| Crystal | Space group | Theory | Absorption of a small sphere in water (400 to 700 nm) [μm²/μm³] | Absorption of a small sphere in water (700 to 1350 nm) [μm²/μm³] |
|---|---|---|---|---|
| UCoSn | P-62m | r²SCAN | 12 | 3.4 |
| inverse perovskite La₃InO | - | r2SCAN+rVV10 | 24 | 4.9 |
| Sc₄CPS₂ | P2/m | r²SCAN | 12 | 11 |
| VCr₂Ir₃ | Cmmm | r²SCAN | 7.6 | 3.1 |
| Pt6ZnAl | P4/mmm | r²SCAN | 11 | 4.9 |
| Mg₃HfPt₁₂ | P4/mmm | r²SCAN | 11 | 4.9 |
| Ir₂Si | Fm-3m | r²SCAN | 26 | 1.1 |
| Cu₆TiMoSe₈ | P-42m | r²SCAN | 8.8 | 4.1 |
| Sr₂Au₃ | R-3m | r²SCAN | 38 | 7.1 |
| LaPdAg | P-62m | r²SCAN | 21 | 5.5 |
| LaCoN | P4₂/mmc | r²SCAN | 20 | 6.7 |
| Zr₄C₂P | Cmcm | r²SCAN | 15 | 5.9 |
| Ba₂La₃S₆ | C2/m | r2SCAN+rVV10 | 1.7 | 3.5 |
| ScNi2Sn | P63/mmc | r²SCAN | 11 | 5.3 |
| Cs₄AuSe | I4₁/amd | r²SCAN | 5.2 | 9.8 |
| Sc₂NiOs₃ | R-3m | r²SCAN | 10 | 2.9 |
| CrAgAl₂ | P4/mmm | r²SCAN | 14 | 6.4 |
| La₂Rh₃CuGa₄ | P-4m2 | r²SCAN | 20 | 5.8 |
| ScCo2Al | P4/mmm | r²SCAN | 13 | 5.0 |
| La₂Ga₂Te | R-3m | r2SCAN+rVV10 | 16 | 4.7 |
| Mn2ZrNbO8 | Cmmm | r2SCAN+U | 5.6 | 9.6 |
| BaPd₂As₂ | I4/mmm | r²SCAN | 23 | 9.7 |
| RhPt₈Al₂ | C2/m | r²SCAN | 14 | 2.8 |
| Ti4Ir5Al | P4/mmm | r²SCAN | 8.8 | 7.3 |
| VNiZn₂ | P4mm | r²SCAN | 11 | 4.4 |
| Fe₂Rh₆B | Fm-3m | r²SCAN | 11 | 3.1 |
| LaNiAuGe2 | P4/nmm | r²SCAN | 17 | 7.1 |
| La₄As₂SeS | Imma | r2SCAN+rVV10 | 9.2 | 23 |
| Ca₂RhB | R3m | r2SCAN+rVV10 | 30 | 8.3 |
| Sr₂RhPt₃Bi₄ | P-4m2 | r2SCAN+rVV10 | 22 | 7.5 |
| Zr₂NiN | Cmcm | r²SCAN | 15 | 6.0 |
| SrGaSi | Pmmm | r²SCAN | 12 | 11 |